First-principles data

We ran DFT (r2SCAN) on Ba6PdPt (space group P312) and found that its ΔHf is -0.5 eV per atom. We ran DFT (r2SCAN) on LiCu (space group Pm-3m) and found that its ΔHf is 0.1 eV per atom. We ran DFT (r2SCAN) on LiSbTl (space group F-43m) and found that its ΔHf is -0.2 eV per atom. When GeNiPt2 (space group Fmmm) is calculated with DFT (r2SCAN), the ΔHf is -0.3 eV per atom. We ran r²SCAN+rVV10 on BClTi (space group P-3m1) and found that its ΔHf is -1.5 eV per atom. We ran DFT (r2SCAN) on YbHgPb (space group P63/mmc) and found that its ΔHf is -0.4 eV per atom. When PbFCl-type calcium hydride bromide is calculated with HSE06+D3, the ΔHf is -1.5 eV per atom. When PdGa2Cl6 (space group Fm-3m) is calculated with r²SCAN+rVV10, the ΔHf is -0.7 eV per atom.